First-principles data

Hf3Os3BeSi2 in #189, compare: mixture | PBE | equilibrium volume V0 (GGA-PBE) 15.10 A^3/atom | ΔEf (PBE) -0.786 eV per atom
Cs4BiBr3 in #12 | HSE06+D3 | computed smallest valence-to-conduction band separation at the same k-point 1.06 eV | ρ 5.01 g/cm3 | E_hull (compound itself excluded from the hull) 46 meV/atom
CsRb2Au(N3)2 in #125 | r2SCAN+rVV10 | ρ 4.34 g/cm3 | E_hull (compound itself excluded from the hull) 31 meV/atom | cohesive energy 3.73 eV per atom
AlCrO4H2 in P-3m1 | r2SCAN+rVV10 | ρ 3.78 g/cm3 | E_hull (compound itself excluded from the hull) 39 meV/atom | cohesive energy 5.17 eV per atom
Th(AsO4)Cl in #12 | r2SCAN | ΔEf -2.53 eV per atom
La2CuFeO6 in #148 | r2SCAN | volume 11.7 A^3/atom
PI4Cl3 in #2 | r2SCAN+D4 | ΔEf -0.40 eV per atom
Cu2MgTiO4 in #12 | HSE06 | computed bandgap 2.06 eV